DFT results

* monoclinic C₆H₆Se₄ in P2₁: rVV10 V/N 13.9 Å³ per atom
* orthorhombic Os₂BC₃ in Fmm2: HSE12s density of states N(E) averaged over approximately EF ± 0.4 eV 0.302 states/eV per atom